r2SCAN-D4//ωB97X-D3(BJ) predicts that the gas-phase dissociative ionization e⁻ + Fe(C2Me2)(CO)3 → Fe(C2Me2)(CO)2 + CO⁺ + 2 e⁻ (C2Me2: 2-butyne) (remark: not checked against measurements; the double hybrid and the other functionals disagree) has a 0 K thermochemical threshold energy of 15.72 eV.
r2SCAN+rVV10//rev-vdW-DF2 predicts that CH₃CH₂OH on F/Mo(110) at an F precoverage of 10.7 atoms/nm² (periodic surface cell of 1.12 square nanometres) (remark: the same calculation in rev-vdW-DF2 missed its lab check on clean surfaces; the layer has a lower arrangement that the search missed) has an E_ads (negative if bound) of -1.30 eV and a coverage-induced change in adsorption energy from the clean surface (positive if weaker) of -0.23 eV.
LDA + Landauer transport predicts that the Mn-decorated Σ13 [001](320) symmetrical tilt boundary in fcc copper (on Cu sites, solute coverage 4.34 atoms/nm²) (remark: the same calculation in r2SCAN missed its lab check on pure metals' clean boundaries; what a magnetic solute adds depends strongly on the functional; may not be converged) has a spin-up channel area-specific resistance of 0.303 fΩ m² and a specific resistance for spin-down electrons of 0.899 fΩ m².
transition-state theory on ωB97M-V//r2SCAN+rVV10 predicts that the reaction O-H* + Ge2H6 → O-GeH2(GeH3)* + H2 on amorphous Si2N2O with 1.7 NH2, 3.4 OH and 3.4 NH per nm² (1.18 nm² cell, gas at 10 Pa) (remark: r2SCAN+rVV10 missed its lab check on sticking probabilities; its edge-sharing tetrahedra may be unusually reactive; one patch of a glass that a learned potential made; the slab has a lower form; with estimated vibrations) has an Arrhenius activation energy of the reaction from the adsorbed state at 250 °C of 1.84 eV, a log10[k(250 °C)/s⁻¹] for the adsorbed precursor state reacting of -6.6, a base-10 logarithm of the reverse rate coefficient in s⁻¹ at 250 °C of -3.3 and a log10 of the fraction of impinging molecules that react at 250 °C of -18.2.
ωB97M-V/SMD//B3LYP-D4 predicts that the aqueous cleavage of the Ge-O bond of Ge(GeH3)3-OH (a cluster model of germanium) by HF2⁻ (plus 3 explicit H2O, etchant conc. 1 M, proceeding associatively) (remark: this method missed its lab check; the change with temperature is unreliable) has a maximum Gibbs energy rise from the reactants or any minimum to a later transition state at 80 °C of 65.8 kJ mol⁻¹ and a log10 of the pseudo-first-order Eyring rate constant per bond in s⁻¹ at 80 °C and 1 mol/L etchant of 3.1.
PBEsol on r2SCAN geometries gives slip by [0001] on (01-10) in WC [P-6m2] (remark: not checked against measurements) a γ_usf with in-plane atomic positions held fixed and relaxation along the plane normal of 3088 mJ/m².
ωB97M-V//r2SCAN+rVV10 with a CCSD(T) cluster correction gives the etch step (*O)SiF3 + HF(g) → *OH + SiF4(g) (HF breaking the last Si-O back bond; once the site has reacted with 2 HF) on amorphous SiO2 with 4.1 OH per nm² (at a site where one Si atom starts bonded to F at 1.56, F at 1.57, F at 1.57, O at 1.60 Å, 1.45 nm² cell) (remark: not checked against measurements; a better way to the gas may need less; one patch of a glass that a learned potential made; one site of one small amorphous model; the surface is metastable, as it has a lower form) a desorption energy (E_des) of the gas-phase product of 0.34 eV.
scalar-relativistic LDA gives the Be–Mg pair (neutral atoms, isolated) (energies in the center-of-mass system, collision at zero impact parameter, lowest state found) (remark: not checked against measurements) a minimum approach distance at an energy of 1 eV of 2.017 Å, a minimum approach distance at an energy of 3 eV of 1.705 Å, a minimum approach distance at an energy of 10 eV of 1.257 Å, a minimum approach distance at an energy of 30 eV of 0.874 Å, a minimum approach distance at an energy of 100 eV of 0.601 Å and a minimum approach distance at an energy of 300 eV of 0.403 Å.
LDA on r2SCAN+rVV10 geometries gives a freestanding (001)-oriented ZrO₂ thin film 6 cation layers thick, cut from the ferroelectric orthorhombic Pca2_1 phase (polar axis c, with 2 × (OH⁻ added on the positive face and H⁺ added on the negative face) per 27 Å² cell, faces named by its polarization as cut) (remark: not checked against measurements; the film left that phase as it relaxed, and what it became depends on the search; rough, as the bare film leaves this phase) an adsorption energy ΔE_ads of H₂O on the bare slab, normalized per pair of surface charges added (negative if stabilizing) of -2.851 eV.
r2SCAN + Boltzmann transport with a constant mean free path gives cubic CaTl₃ [Pm3̄m] (geometry optimized at the r²SCAN level) (remark: this method missed its lab check; the bands' parts of the mean Hall coefficient nearly cancel, so unequal scattering could change even its sign) an ordinary Hall coefficient R0 in the weak-field limit at 295 K (negative for electron-like carriers) of -1.35 ×10⁻¹⁰ m³/C.
B3LYP-D4/C-PCM with 12 explicit outer waters gives [SnF₅(OH)]²⁻(aq) (singlet state, octahedral geometry) a Sn–F bond length (avg.) of 2.023 Å, an average Sn–OH bond length of 2.002 Å, a number of H-bonds donated by the solute to the outer waters of 1 and a number of HOH···solute hydrogen bonds from the outer waters of 7.
harmonic transition-state theory on optB88-vdW//rev-vdW-DF2 gives the reaction between adsorbed Al(CH₃CH(CH₂)CH₃)2 and adsorbed CuI that yields adsorbed Al(CH₃CH(CH₂)CH₃)2I and an adsorbed Cu atom on the Al-terminated (001) surface of θ-CuAl₂ (remark: the same calculation in rev-vdW-DF2 missed its lab check on barriers; the surface itself rearranges; the barrier may be too low, as DFT didn't follow the whole path) a log10 of the reverse rate constant in s⁻¹ at 300 °C, per site at unit coverages of 4.2.